wurtzite AlAs (P63mc), uniaxial strain ε = +2.4% along [0001] by PBEsol => strain-induced change in total energy 5.306 meV/atom, uniaxial stress (tension positive) 3.100 GPa
MgSTe3Zn3 (Amm2) by optPBE-vdW => electron band mass 0.09 mₑ
RbKAuSb (P21/m) by PBEsol => min. optical phonon freq. at Γ (imag. as negative) 29.57 cm⁻¹
BCo (Pnma), shear strain of +3% between the [001] and [010] directions by r2SCAN => min. optical phonon freq. at Γ (imag. as negative) 195.6 cm⁻¹
CaAg2S2 (I4/mmm) by WC => heat of formation -0.7 eV per atom
AlCuPt2 (P4/mmm) by optPBE-vdW => V/N 14 Å3/atom
orthorhombic GeTe, (001) biaxial strain, ε∥ = +3%, ε⊥ = 0 by rVV10 (remark: without LO-TO splitting) => highest optical phonon frequency at Γ 149 cm⁻¹; vs experimental value: unstrained GeTe (rhombohedral, R3m): highest zone-centre phonon 140 cm⁻¹ (A1 mode, Raman)
AlPPt5 (P4/mmm) by r2SCAN+SOC => V/N 15 Å3/atom
CdGaInSe2Te2 (C2) by r2SCAN => harmonic mean of the directional hole effective masses 0.296 mₑ
BrCl5CsSnTl (Imm2) by r2SCAN+SOC => computed electronic band gap 2.6 eV
Cu5Sr (F-43m), cell parameters taken from SrAu5 by AM05 => computed electronic band gap 0.0 eV
Cl2PtS2 (C2/m), uniaxial strain ε = +2.4% along [010] by r2SCAN+D3(BJ) => strain-induced change in total energy 3.933 meV/atom, uniaxial stress (tension positive) 2.534 GPa